DFT results

## interstitial O in non-crystalline Ga2O3, at a site where it relaxes in charge state 0 to a peroxide ion, with O–Ga bonds of 1.95 and 2.10 Å on one O and 1.93 and 2.01 Å on the other
DD-PBE0 results
remark: a learned potential made the glass; not checked against measurements, and a related check on crystals missed; a single hole may be bound too weakly; one site in one model
transition level below conduction band (0/-1): 2.11 eV
transition level below conduction band (-1/-2): 2.17 eV
transition level above valence band (0/-1): 2.82 eV
transition level above valence band (-1/-2): 2.75 eV

## zinc-blende gallium(III) phosphide (F-43m, no. 216), O-on-P substitution neighboring interstitial H, most stable geometry for each charge state
DD-r2SCAN results
remark: not checked against measurements
lowest principal value of the elastic dipole (positive if it expands the crystal) (charge +2, Fermi level at the valence band top): 0.5 eV
middle principal value of the elastic dipole (positive if it expands the crystal) (charge +2, Fermi level at the valence band top): 6.9 eV
highest principal value of the elastic dipole (positive if it expands the crystal) (charge +2, Fermi level at the valence band top): 8.2 eV

## HZO (Pc, no. 7), O interstitial, atomically ordered alloy, global-minimum geometry for each charge state q
DD-r2SCAN results
remark: not checked against measurements
transition level above valence band (0/-2): 2.62 eV
pressure coefficient of the transition level's height above the valence band (0/-2): 2 meV/GPa
pressure coefficient of the transition level's depth below the conduction band (0/-2): 11 meV/GPa

## α-quartz germanium oxide, Si-on-Ge substitution, defect charge of 0
r²SCAN results
remark: such values missed their lab check
initial-state O 1s binding-energy shift from the perfect crystal (mean over 4 atoms 1.6 Å from the defect's centre): -0.25 eV
initial-state Ge 2p binding-energy shift from the perfect crystal (mean over 4 atoms 3.1 Å from the defect's centre): 0.02 eV
initial-state O 1s binding-energy shift from the perfect crystal (mean over 4 atoms 3.4 Å from the defect's centre): -0.04 eV
initial-state O 1s binding-energy shift from the perfect crystal (mean over 2 atoms 3.6 Å from the defect's centre): -0.04 eV
initial-state O 1s binding-energy shift from the perfect crystal (one atom 4.0 Å from the defect's centre): -0.01 eV

## gas-phase dissociation MoOCl(OtBu) → MoOCl + OtBu
B2GP-PLYP-D3(BJ)//ωB97X-D3(BJ) results
remark: not checked against measurements
bond dissociation energy at 0 K: 4.43 eV

## otherwise adsorbate-free Ge(001)-(2×1), reaction H* + Cl* → HCl(g) (recombinative desorption) at neighbouring atoms of two dimers in one row (Ge-H and Sn-Cl), 2.56 nm² supercell
HSE06-D3(BJ)//r2SCAN+rVV10 results
remark: r2SCAN+rVV10 missed its lab check on barriers; the saddle may be that of another motion
activation barrier: 1.31 eV
reverse barrier (from the adsorbed products): 0.09 eV
overall barrier (largest rise from any state to a later one, desorption included): 1.58 eV

## clean Si-Co-Si trilayer-terminated CoSi2(111) with adsorbed BH3, intact molecule, surface coverage 0.91 nm^-2
vdW-DF2 results
shortest bond from adsorbate H to surface Co: 1.66 Å

## NiAl(110) + 4.3 H/nm² (adsorbed on the bare surface), reaction H(g) → H(surface), 0.92 nm² supercell
RPBE//r2SCAN+rVV10 results
remark: r2SCAN+rVV10 missed its lab check
mean reaction energy (from zero up to this coverage): -2.46 eV

## copper dialuminide (I4/mcm, no. 140), Br hopping between interstitial positions, at the highest saddle for diffusion along [001], Br next to 5 Al, host Al displaced off the lattice sites
r²SCAN results
Bader charge of Br: -1.16 e
Bader volume of Br: 22.2 Å³

## bare W(110), Cl atom (in BCl; bonded to B) of reacted BCl3 (split into BCl (on W) and 2 × Cl (on W)), coverage 0.88 per nm²
r2SCAN+rVV10 results
remark: other products may be lower
bond length Cl-B: 1.78 Å
height above the adsorbate-free surface's top heavy atom: 3.2 Å

## gas-phase electron-impact dissociative ionization GeH3(SiH3) + e⁻ → H⁺ + GeH2(SiH3) + 2e⁻
ωB97M-V//ωB97X-D3(BJ) results
remark: not checked against measurements
thermochemical threshold energy at 0 K: 16.89 eV

## AlMe3 adsorbed on bare monoclinic HfO2(001), intact molecule, surface coverage 0.95 nm^-2
r2SCAN+rVV10 results
remark: not checked against measurements; counts from the monomer, though the vapour can be largely dimers; the surface is metastable, as it has a lower form; at best metastable, as a reacted form is lower in r2SCAN+rVV10
adsorption energy (negative if bound): -2.42 eV

## amorphous 3:2:1 indium-gallium-zinc oxide, O atom (bonded to 2 In and 1 Ga at 1.82 to 2.12 Å) (the higher in coupling of 2 such), defect-free quenched configuration #1
r²SCAN results
remark: such values missed their lab check; a learned potential made the glass
quadrupole coupling C_Q of ¹⁷O: 5.49 MHz
field-gradient asymmetry η: 0.42

## rock-salt NbC (Fm-3m)
RPBE + Boltzmann transport results
remark: the same calculation in r2SCAN missed its lab check; the mean free path is too short for Boltzmann transport to be reliable
electron mean free path at 295 K, as ρλ over the phonon-limited resistivity: 3.22 nm
current-weighted electron mean free path at 295 K: 3.36 nm

## sphalerite-type cadmium telluride, Zn-on-Cd substitution, charge-neutral
r²SCAN results
remark: a lower structure may have been missed; this charge state may not be the stable one
distance from Zn to Te (the 4 nearest Te): 2.68 Å
stretching force constant between Zn and Te (the 4 nearest Te): 2.8 eV/Å²

## RhBr3 (C2/m)
optB88-vdW//rev-vdW-DF2 results
remark: not checked against measurements; has imaginary modes
energy of formation (from solid Rh and Br₂ gas): -0.73 eV per atom

## the reaction MoOI2* → MoI2* + O* on Mo(111)
optB88-vdW//rev-vdW-DF2 results
remark: this method puts whole depositions too far uphill; a bond is so stretched that an adsorbate may be little more than its pieces
reaction energy (each species adsorbed separately): 0.11 eV

## 4H-silicon carbide, Au-on-C substitution, 4H phase, defect on the C h site, charge state +3, without free-carrier scattering, orientationally averaged
PBEsol (partly with r2SCAN force constants) + T-matrix and Boltzmann transport results
remark: the same calculation in r2SCAN missed its lab check on dopants that give free carriers; the defect's scattering is probably a little low; from a small supercell, whose images affect the defect strongly
threshold defect concentration (lowering the lattice thermal conductivity at 300 K by 10%): 1.5e+18 cm⁻³
threshold defect concentration (lowering the lattice thermal conductivity at 300 K by 50%): 3.3e+19 cm⁻³

## aqueous equilibrium [MoO3(OH)]⁻ + C2H2O4 ⇌ [MoO2(C2O4)(OH)(H2O)]⁻, ligand, in any protonation state: oxalate
r2SCAN-D4/SMD//B3LYP-D4 with 12 explicit outer waters results
remark: not checked against measurements, and ωB97M-V/SMD's mean absolute error on binding constants is 1.8 log units
log10 of the equilibrium constant at 25 °C: 4.7

## gaseous isopropanol (iPrOH), O atom (bonded to H and C), isolated molecule
r2SCAN+rVV10 results
bond length O-H: 0.96 Å
bond length O-C: 1.43 Å

## gaseous SnS⁺, doublet, cation of: tin monosulfide
ωB97X-D3(BJ) results
Hirshfeld charge on the Sn atom: 0.93 e
Hirshfeld charge on the S atom: 0.07 e
Hirshfeld spin population on the Sn atom: 0.09
Hirshfeld spin population on the S atom: 0.91

## β-phase ZrF4(-111), reaction Zr* + 4 F* + 3 Hhfac(g) → Zr vacancy + ZrF(hfac)3(g) + 3 HF(g) at a top Zr atom (originally bonded to 6 F), 1.80 nm² supercell
ωB97M-V//r2SCAN+rVV10 results
remark: r2SCAN+rVV10 missed its lab check on which materials etch
overall reaction energy per atom removed: 2.10 eV

## gas-phase dissociative electron attachment e⁻ + 1-C6H12 → CH3CH2CHCH2CHCH2 + H⁻, parent molecule: 1-hexene
CCSD(T)//ωB97X-D3(BJ) results
remark: not checked against measurements
thermochemical threshold energy at 0 K: 3.50 eV

## bare Al(111) surface, Hf atom (in Cl3Hf; bonded to 3 Cl, and to 3 Al of the surface) of the adsorbed product of the step HfCl4 → HfCl3* + Cl*, 0.91 nm⁻² coverage
r2SCAN on r2SCAN+rVV10 geometries results
remark: the product may have lower forms
Bader charge of Hf (ground state): 1.88 e
Bader charge of Hf (with the core hole, counting its charge): 1.29 e
adsorbate's gain of Bader electrons with the core hole (which overstates the charge transfer): 1.38

## (2×2)-O/Ru(0001) (0.25 ML, hcp hollow), surface Ru atom (bonded to 9 Ru, and to C of the adsorbate; 1.1 Å below the adsorbate-free surface's top heavy atom) beside reacted CF2 (split into CF (on Ru) and F (on Ru)), 0.99 nm⁻² coverage
r2SCAN on r2SCAN+rVV10 geometries results
remark: other products may be lower
Bader charge of Ru (ground state): 0.14 e
Bader charge of Ru (with the core hole, counting its charge): -0.19 e

## α-cristobalite SiO2(101) with 4.9 single silanols per nm², reaction O-Si(OEt)3* → O-Si(OH)(OEt)2* + CH2=CH2 (alkene elimination; following O-H* + Si(OEt)4 → O-Si(OEt)3* + EtOH; the grafted Si is bonded to one O of the surface), 1.63 nm² cell
transition-state theory on HSE06-D3(BJ)//r2SCAN+rVV10 results
remark: not checked against measurements
log10 of the rate constant of crossing the barrier in s⁻¹ (100 °C): -15.6
log10 of the rate constant of crossing the barrier in s⁻¹ (200 °C): -9.6
log10 of the rate constant of crossing the barrier in s⁻¹ (300 °C): -5.7
log10 of the rate constant of crossing the barrier in s⁻¹ (400 °C): -2.9

## gaseous Ir(OMe)2, name: dimethoxoiridium
ωB97M-V//ωB97X-D3(BJ) results
remark: a ground state's spin is unsure
Ir 6s share of the orbital emptied by vertical ionization: 49 %
Ir 5d share of the orbital emptied by vertical ionization: 43 %
O 2p share of the orbital emptied by vertical ionization: 6 %
root-mean-square radius of the orbital emptied by vertical ionization: 1.5 Å

## In4PdCa (Cmcm, no. 63), after r2SCAN structural relaxation, unit cell with a < c < b
r2SCAN+SOC + Boltzmann transport with a constant mean free path results
remark: the same calculation in r2SCAN missed its lab check
apparent carrier density from the size of the mean Hall coefficient at 295 K: 3.31 ×10²² cm⁻³
Hall mobility at 295 K per nm of mean free path: 1.13 cm²/(V s)

## a-Si3N4 slab terminated by NH2 (4.3 nm⁻²) and NH (4.3 nm⁻²), reaction N-H* + Ru(EtCp)2 → N-Ru(EtCp)* + EtCpH (Ru(EtCp)2 = bis(ethylcyclopentadienyl)ruthenium) at a full inhibitor layer of acetic acid (bound by AcOH + NH2* → C2H3O2* + NH3; 4.3 per nm²), less one molecule per cell,, lateral cell area 1.16 nm², under 10 Pa of gas
transition-state theory on rev-vdW-DF2//r2SCAN+rVV10 results
remark: not checked against measurements; a spectator ligand has slipped on or left its metal; an unconfirmed saddle; its edge-sharing tetrahedra may be unusually reactive; one patch of a glass that a learned potential made; the separated products may be too high; the slab has a lower form; with estimated vibrations
log10 of the net rate per site in s⁻¹, ignoring competing reactions (150 °C): -27.7
log10 of the net rate per site in s⁻¹, ignoring competing reactions (250 °C): -22.7
log10 of the net rate per site in s⁻¹, ignoring competing reactions (350 °C): -19.2

## 2H-WSe2 (P63/mmc) with P on 6.25% of the Se sites (2.0×10²¹ cm⁻³), bulk layered crystal, periodic array of neutral dopants, at the undoped r2SCAN+rVV10 lattice, no spin-orbit coupling
TASK on r2SCAN+rVV10 geometries results
remark: not checked against measurements
theoretical band gap of the undoped host: 1.395 eV

## amorphous 3:1:1 indium-gallium-zinc oxide, O atom (of a hydroxyl; neighbours In at 2.25 Å (which has 6 O), In at 2.37 Å (6 O); H at 0.968 Å; 0.97 Å from the defect) at interstitial H (charge -1; as a hydroxyl; nearest metals In at 2.7 Å, In at 2.7 Å, In at 3.0 Å, In at 3.3 Å and In at 3.5 Å)
LAK ΔSCF on r2SCAN geometries results
remark: a learned potential made the glass; it may ionize in a larger cell; metals trap two of the electrons, and in HSE06 such forms are almost never as stable as charge +1; without the cell's charged background, about 0.2 eV higher per unit of positive charge
core-level O 1s binding-energy shift (relative to its element's mean in the defect-free film): 1.00 eV

## amorphous In-Ga-Zn oxide (In:Ga:Zn = 2:2:1), O atom (bonded to 2 In and 2 Ga at 1.88 to 2.54 Å), defect-free, quenched sample 8
r2SCAN with semicore states results
remark: such values missed their lab check; a learned potential made the glass
quadrupole coupling C_Q of ¹⁷O: 4.20 MHz